DFT results

crystal & space group & system & theory & electronic DOS in a window of about ±0.4 eV centered on the Fermi energy [states/eV per atom] & total energy per atom referenced to zero strain [meV atom⁻¹] & stress along the uniaxial loading direction (positive for tension) [GPa] \\
\hline
Ca3Cu2O4Cl2 & I4/mmm, no. 139 & -2.4% uniaxial strain along [001] & r2SCAN & 0.140 & 1.349 & -1.423 \\